DFT results

With DFT-r2SCAN, we obtain for orthorhombic Sc4Cu4Al4InSn3 [Immm] an average DOS within approximately ±0.4 eV of the Fermi level of 0.370 states/eV per atom and an energy relative to the composition-weighted average of ScCuAlSn and ScCuAlIn in their Pmmm forms of -4.686 meV atom⁻¹. Calculations on orthorhombic Mg6ZnAl [Cmmm] with OFR2 yield an average DOS within approximately ±0.4 eV of the Fermi level of 0.378 states/eV per atom. With rev-vdW-DF2, we obtain for a neutral Zr-site vacancy (site 3 of 3) in orthorhombic Zr5Ru6Al [Immm] (24-atom host supercell) an average DOS within approximately ±0.4 eV of the Fermi level of 0.587 states/eV per atom. With DFT-PBEsol, we obtain for a neutral Sc vacancy (next to 4 Pt and 4 Ru) in Sc3Ru2Pt [P-3m1] (36-atom cell) an average DOS within approximately ±0.4 eV of the Fermi level of 0.530 states/eV per atom. With r²SCAN+SOC, we obtain for Pb substituting for Ge in hexagonal Hf3Ta2Ge3 [P6_3/mcm] (1/12 substitution) an average DOS within approximately ±0.4 eV of the Fermi level of 0.481 states/eV per atom. With SOGGA11, we obtain for P substituting for C in monoclinic Ge3SiC [C2/m] (1/6 substitution) an average DOS within approximately ±0.4 eV of the Fermi level of 0.121 states/eV per atom. With DFT (LDA), we obtain for CsCl-type PtAl an average DOS within approximately ±0.4 eV of the Fermi level of 0.328 states/eV per atom. Calculations on monoclinic AgCdGaTeSe2 [Cc] with DFT (LDA) yield an average DOS within approximately ±0.4 eV of the Fermi level of 0.083 states/eV per atom. Calculations on Sn substituting for Ga in tetragonal ScRu2Ga2 [P4/mbm] (1/12 substitution) with N12 yield an average DOS within approximately ±0.4 eV of the Fermi level of 0.468 states/eV per atom. With DFT-r2SCAN, we obtain for Au substituting for Pd in orthorhombic YPt5Pd2 [Pbam] (1/8 substitution) an average DOS within approximately ±0.4 eV of the Fermi level of 0.944 states/eV per atom. Calculations on a neutral Ag-site vacancy in tetragonal Hf2Pd3Ag [P4mm] (24-atom host supercell) with DFT (LDA) yield an average DOS within approximately ±0.4 eV of the Fermi level of 0.488 states/eV per atom. Calculations on monoclinic ordered Ta0.375Nb0.625Co [Cm] with DFT-r2SCAN yield an average DOS within approximately ±0.4 eV of the Fermi level of 0.650 states/eV per atom and an energy relative to the composition-weighted average of TaCo and NbCo in their Cmcm forms of 0.563 meV atom⁻¹.